First-principles data

compound, space group, case, method, remark, result
"In-Ga-Zn oxide (amorphous, 1:4:1 metal atomic ratio)", -, "O atom (bonded to 2 Ga and 2 Zn; 2.55 Å from the defect) at interstitial H (charge +1; as a hydroxyl; nearest metals Ga at 2.3 Å, Ga at 2.4 Å, Zn at 2.5 Å, Zn at 2.6 Å and Ga at 3.1 Å)", HSE06 on r²SCAN geometries, such values missed their lab check; a learned potential made the glass, quadrupole coupling C_Q of ¹⁷O 1.86 MHz
4.4 HF/nm² adsorbed on fluorinated α-Al2O3(0001) with an initial bridging-F coverage of 15.3 nm⁻², -, "removal of one surface atom as H2O(g), 1.37 nm^2 surface supercell", RPBE//r²SCAN+rVV10, "not checked against measurements; a rebuilt layer, which a real surface needn't reach; an upper bound", "removal energy (at the easiest site found, with any ligands taken from the surface) 1.00 eV"
"one Re atom on free-standing monolayer 1T-ZrS2 with two S vacancies, one in each face and as close as they can be", -, "where it lands, in a periodic sheet of 46 atoms", HSE06+rVV10 on r²SCAN+rVV10 geometries, -, highest filled level relative to the vacuum (on the atom's side) -5.49 eV; lowest empty level relative to the vacuum (on the atom's side) -4.78 eV
wurtzite ZnO, P63mc, "Te on O's site, net spin 0 μB at charge +2 and 1 μB at charge +1", HSE06 + one-dimensional multiphonon theory, "a lower electronic state was found; one vibration describes it poorly; from an extrapolated curve; other routes probably dominate; such values missed their lab check badly, and real capture can be far faster", direct multiphonon capture cross-section at 300 K (electron capture at charge +2) 1.1e-15 cm²; direct multiphonon capture cross-section at 150 K (electron capture at charge +2) 2.6e-15 cm²; direct multiphonon capture cross-section at 450 K (electron capture at charge +2) 6.5e-16 cm²; direct multiphonon capture coefficient at 300 K (electron capture at charge +2) 2.6e-08 cm³/s; activation energy of the capture cross-section near 300 K (electron capture at charge +2) -0.03 eV